Calculated properties

When VSb3Se8 (R-3m, #166) is calculated with r²SCAN (remark: doubtful: it includes the strain energy of another functional's geometry), the energy of formation is -0.4 eV/atom.